Computed values

- ZrNiAuAl (space group P-3m1), (11-20) surface, 10.6 Å film: EAM (force field) surface energy γ 1.10 J m-2